Calculated properties

At the DFT-LDA level, anatase TiO2 with 1 Sb for Ti and 1 N for O in 16 formula units (lowest arrangement found, stress-free, space group Pm, the ideal anatase cell's axes a ≤ b, single domain at 0 K and fixed strain) (remark: the same calculation in r2SCAN+rVV10 missed its lab check) shows a ⟨ε_s⟩ of 40.4, a static dielectric constant along a of 47.0, a static dielectric constant along b of 48.4 and a static k value in the c direction of 25.9.

According to DFT (PBEsol), Mg-W co-doped m-HfO2 (P21/c), 6.25 cat% Mg and 6.25 cat% W (relaxed lattice parameters and positions (zero stress), one Hf28Mg2W2O64 SQS, no configurational averaging) has a tr(ε^S)/3 (static, relative) of 19.4, a smallest principal component of the clamped static dielectric tensor of 15.8, an ε_2^S (static, ε_1^S ≤ ε_2^S ≤ ε_3^S, principal values) of 20.3 and a highest principal component of the static clamped-strain permittivity of 22.1.